formula; case; method; result
the first intermediate in the aqueous cleavage of the Mo-O bond of MoO2(OH)-OMoO2OH (a cluster model of MoO3) by H2O2 (keeping its O-O bond); "3 further explicit waters, etchant at 1 mol/L, a path on which the metal first binds the new group; at this point: with the bond whole and a new group other than water on the metal"; ωB97M-V/SMD//B3LYP-D4; "Mo-O Wiberg bond order (bond to the leaving group) 0.62; intrinsic atomic orbital charge on the central Mo 1.88 e; intrinsic atomic orbital charge on the leaving O -0.80 e"
the intermediate in the aqueous cleavage of the Mo-O bond of MoO2(OH)-OMoO2OH (a cluster model of MoO3) by F⁻; "1 further explicit water, etchant at 1 mol/L, a path on which the metal first binds the new group; at this point: with the bond whole and a new group other than water on the metal"; ωB97M-V/SMD//B3LYP-D4; "Mo-O Wiberg bond order (bond to the leaving group) 0.76; intrinsic atomic orbital charge on the central Mo 1.92 e; intrinsic atomic orbital charge on the leaving O -0.83 e; Mo-F Wiberg bond order (new bond) 0.56"